Simulation summary

With r²SCAN, we obtain for Ag2SnSSe2 in Cmc21 (remark: without LO-TO splitting) a top optical phonon of 296 cm⁻¹.
With PBEsol, we obtain for Ba2Ag in I4/mcm (on the lattice of Ca2Ag) a theoretical band gap of 0.00 eV.
Calculations on Cd₂AuNi in R3m with PET-OMat-S (machine-learned potential) yield a bulk modulus of 83 GPa.
Calculations on BiSb₃P₄Te₄ in P1 with TASK (remark: doubtful) yield a mean electron mass of 0.22 electron masses.
Calculations on Zn₄Mg₃S₅Se₂ in R3m with SevenNet-0+D3(BJ) (machine-learned potential) yield an elastic constant C44 of 18.33 GPa, a Poisson's ratio (Hill average) of 0.344, a longitudinal speed of sound in a polycrystal of 5.117 km/s, a transverse speed of sound in a polycrystal of 2.495 km/s and an elastic Debye temperature of 299.6 K.
With PET-OMat-S (machine-learned potential), we obtain for ZnNiLa₂ in Fm3̄m a bulk modulus of 55 GPa.
With PET-OMat-S (machine-learned potential), we obtain for AlIn₃As₂Sb₂ in P3m1 (remark: without LO-TO splitting) a top optical phonon of 321 cm⁻¹.
Calculations on WCaRaBaO₆ in F4̄3m with HSE06 yield a theoretical smallest direct gap of 4.299 eV.
With PBEsol, we obtain for Ca₂SSe in R3̄m ((0001) plane strained biaxially by +1.5%) a lowest optical phonon at the zone centre (negative if imaginary) of 146.8 cm⁻¹, a mean electronic relative permittivity of 5.500, a mean lattice thermal conductivity at 300 K of 8.211 W/(m K), a lattice thermal conductivity across the c axis at 300 K of 8.209 W/(m K), a lattice thermal conductivity along the c axis at 300 K of 8.215 W/(m K) and a mean lattice thermal conductivity at 300 K with a single isotope of each element of 8.633 W/(m K).
Calculations on AgNaTe in P6₃/mmc with HSE06 yield a theoretical smallest direct gap of 1.065 eV.
With EAM (force field), we obtain for MgPd5 in Cmmm a volume of 15.6 Å³ per atom.
Calculations on SnAgY₂ in P4/mmm with PET-OMAD-S (machine-learned potential) yield an elastic constant C44 of 40.38 GPa, a Poisson's ratio (Hill average) of 0.323, a longitudinal speed of sound in a polycrystal of 3.760 km/s, a transverse speed of sound in a polycrystal of 1.922 km/s and an elastic Debye temperature of 221.4 K.
Calculations on Al₂InB₂N₅ in Imm2 (ε_[001] = -1.5%, uniaxial) with HSE06 yield a longest distance from N to its first shell of neighbours of 2.088 Å and a mean transverse strain of 0.483 %.
With rSCAN, we obtain for ScSe in P6̄m2 a density of states within about 0.2 eV of the Fermi level of 1.381 states/eV per atom, a mean Fermi velocity of 2.287 10⁵ m/s and an energy relative to the P63/mmc structure of 120.9 meV/atom.
Calculations on Ba₃STe₂ in I4/mmm with MVS (remark: doubtful) yield a mean electron mass of 0.40 electron masses.
With HSE06, we obtain for CoGe₂Al₆ in P6̄2m a theoretical band gap of 0.00 eV.